At the r2SCAN+rVV10 level, the reaction In-O + H2S → In-SH + H-O of one molecule with one In-O bond in a-In2O3 (at one 2.12 Å bond picked for a low transition state, with the attacked In bonded to 6 O, and the leaving O to 3 In at angles of 93° and 102° to the bond) (remark: this method missed its lab check on reaction energies; a learned potential made the glass; other bonds change too; the search is unsure in glasses with a metal; the molecule falls apart with no barrier) shows a reaction energy (from the free gas and the empty glass, negative if favourable) of 0.91 eV.
According to r2SCAN ΔSCF, an O atom (neighbours In at 2.07 Å (which has 5 O), In at 2.13 Å (5 O), In at 2.13 Å (5 O), In at 2.22 Å (5 O)) in a-InZnO (In:Zn = 5:1) (defect-free, quenched sample 7) (remark: not checked against measurements; a learned potential made the glass) has a core-level O 1s binding-energy shift (relative to its element's mean in the defect-free film) of 0.36 eV.
According to r2SCAN+rVV10 on rev-vdW-DF2 geometries, an ordered monolayer of the amine C6H7N (R-NH2 → RNH2*, R = phenyl) on bare tetragonal SrTiO3(001), TiO2-ended (3.3 molecules per nm², 1 per cell) (remark: this kind of calculation missed its lab check; such changes were mostly too negative) has a change in work function on coating (the step in the vacuum level, with no band bending) of -1.46 eV.
According to r2SCAN-D4//ωB97X-D3(BJ), the gas-phase ligand exchange between Sc(N(CH3)2)3 and Si2H6 yielding Sc(N(CH3)2)2(SiH3) and SiH3N(CH3)2 (remark: not checked against measurements) has a transition-state enthalpy at 298 K (relative to the separated reactants, singlet path, step 1 of 2) of -27.8 kJ/mol.
At the r2SCAN with half a core hole level, an O atom (neighbours Zn at 1.96 Å (which has 5 O), Zn at 1.99 Å (5 O), In at 2.11 Å (6 O), In at 2.25 Å (6 O)) in a-InGaZnO (In:Ga:Zn = 2:1:2) (defect-free, quenched sample 7, 1 eV broadening, energy scale calibrated to ZnO's measured peak) (remark: not checked against measurements; a learned potential made the glass) shows a peak cross-section of the O K-edge absorption (1st of 4 peaks) of 0.86 Mb, a peak cross-section of the O K-edge absorption (2nd of 4 peaks) of 0.99 Mb, a peak cross-section of the O K-edge absorption (3rd of 4 peaks) of 1.00 Mb and a peak cross-section of the O K-edge absorption (4th of 4 peaks) of 0.46 Mb.
According to harmonic transition-state theory on RPBE//rev-vdW-DF2, the reaction chd* → cyclo[CH2CHCHCHCHCH]* + H* on Rh(111) precovered with 1.9 (Cp) per nm² (1.57 nm² cell, chd: 1,3-cyclohexadiene) (remark: may be too fast, as any rise to the separated fragments isn't counted) has a log10 of the forward rate constant in s⁻¹ (200 °C) of 9.1, a log10 of the forward rate constant in s⁻¹ (300 °C) of 9.8 and a log10 of the forward rate constant in s⁻¹ (400 °C) of 10.3.
According to PBE0-D3(BJ) on r2SCAN+rVV10 geometries, the reaction Hf-O + CH3OH → Hf-OCH3 + H-O of one molecule with one Hf-O bond in a-HfSiO4 (at one 2.11 Å bond picked as typical, with the attacked Hf bonded to 6 O, and the leaving O to 1 Si and 2 Hf at angles of 92° and 135° to the bond) (remark: not checked against measurements; a learned potential made the glass; the search is unsure in glasses with a metal) has an energy of the molecule beside the bond before it reacts (relative to the free gas and the empty glass) of 0.37 eV.
According to HSE06, the complex formed by N incorporated on the O sublattice and Li incorporated on the Mg sublattice in magnesium oxide (charge +3, spin 1/2, about Cs symmetry, nucleus: O with 1 N at 1.36 Å and 4 Mg at 2.13 to 2.41 Å, 1.36 Å from the atom with the most spin, mean of 2 alike) has an isotropic ¹⁷O hyperfine coupling a of -18.6 MHz, an axial ¹⁷O hyperfine coupling b (A∥ = a + 2b) of -29.8 MHz, a quadrupole coupling eQVzz/h of ¹⁷O of -12.6 MHz, a field-gradient asymmetry η of 0.33, a net spin on the atom (in its Voronoi cell) of 0.157 electrons and a net s spin on the atom (in its PAW sphere) of 0.003 electrons.
At the LDA level, tin-doped HfO2 in the polar Pca2_1 phase, Sn on 6.25% of cation sites (clamped to the polar phase's (111) plane at -2% biaxial strain, in its own lowest orientation, one quasi-random Hf30Sn2O64 cell) (remark: not checked against measurements) shows a shortest edge of the pseudocubic cell of 4.946 Å, a middle edge of the pseudocubic cell of 4.960 Å and a longest edge of the pseudocubic cell of 5.141 Å.
According to LDA, a 5-layer stack of InSe in AbbA CaaC BccB CaaC AbbA stacking (sites lettered from the bottom, anions in capitals) (remark: not checked against measurements) has a lattice constant (fixed at the lone layer's) of 3.951 Å, an electrostatic potential step (vacuum above minus below) of 0.0 mV and an out-of-plane 2D polarization (positive upward) of 0.000 pC/m.
According to ωB97M-V/SMD//B3LYP-D4, the second transition state in the aqueous cleavage of the Al-As bond of Al(OH)2(H2O)-AsH2 (a cluster model of AlAs) by H3PO4 (3 further explicit waters, etchant at 1 mol/L, a path on which the metal first binds the new group; at this point: 2 H transfers) has a Al-As Wiberg bond order (bond to the leaving group) of 0.71, an intrinsic atomic orbital charge on the central Al of 1.26 e and an intrinsic atomic orbital charge on the leaving As of -0.37 e.
At the transition-state theory on RPBE//r2SCAN+rVV10 level, the reaction O-Mn(iPr-amd)* + NH3 → O-Mn(NH2)* + HiPr-amd (co-reactant's ligand exchange; following O-H* + Mn(iPr-amd)2 → O-Mn(iPr-amd)* + HiPr-amd; the grafted Mn is bonded to one O and one OH of the surface; iPr-amd = N,N'-diisopropylacetamidinato) on SiO2(101) surface (α-cristobalite) bearing 4.9 OH/nm² as single silanols (1.63 nm² cell) (remark: r2SCAN+rVV10 missed its lab check on barriers; a barrierless path may exist) shows a log10 of the rate constant of crossing the barrier in s⁻¹ (from the adsorbed state, 300 °C) of 4.8 and a log10 of the rate constant of crossing the barrier in s⁻¹ (from the adsorbed state, 400 °C) of 5.9.
According to RPBE//r2SCAN+rVV10, the etch step Cl(g) → Cl (on its neighbour Si), with the surface's C-Si (the named bond) parted (the first reaction of Cl• near the C-Si dimer bond of (*Si)2(*SiCl)CCl; C in place of the reacting Si atom) on Si(100)-(2×1), with one Cl on each dimer atom (1.18 nm² cell) (remark: r2SCAN+rVV10 missed its lab check on barriers; another bond may react more easily; its electronic state is in doubt; semilocal DFT tends to lower or remove radicals' barriers; the etchant has already bound at the start; the saddle covers only part of the step; the saddle may be that of another motion) has a reverse barrier of 1.46 eV.
At the r²SCAN level, an O atom (bonded to 3 Ga and 1 Zn; to 2 Ga and 1 Zn without the defect; 2.07 Å from the defect) at an O vacancy (charge +2; the missing O was bonded to 3 Ga; nearest metals Ga at 2.0 Å, Ga at 2.1 Å, Ga at 2.7 Å, Ga at 2.9 Å and Ga at 3.3 Å) in a-GaZnO (Ga:Zn = 5:1) (remark: not checked against measurements; a learned potential made the glass; includes a lasting rearrangement of the glass; without the cell's charged background, about 0.2 eV higher per unit of positive charge; with the core hole its sign may differ) shows an initial-state O 1s binding-energy shift (relative to its element's mean in the defect-free film) of -0.09 eV and an initial-state O 1s binding-energy shift (relative to the same atom without the defect) of 0.03 eV.
At the DD-r2SCAN level, W incorporated on the Hf sublattice in hafnium oxide (Pca2_1) (net spin 1 μB at charge -5 and 0 μB at charge -6) (remark: one charge is never the lowest (negative U); the same atoms are lower as another defect; an unsure charge correction; such values missed their lab check) shows a vertical photoionization energy (electron release from charge -6) of 1.74 eV and a vertical emission energy if radiative (hole capture at charge -6) of 5.13 eV.
According to rev-vdW-DF2, the reaction Ru(EtCp)2* → Ru(cyclo[C(CHCH3)CHCHCHCH])(EtCp)* + H* on Al-terminated RuAl(100) precovered with 1.9 CH3CH(CH2)CH3 per nm² (1.61 nm² cell) (remark: this method missed its lab check on clean surfaces' barriers) has an activation barrier from the adsorbed reactant of 1.23 eV and an energy of the transition state less that on the clean surface, both relative to the gas of -0.34 eV.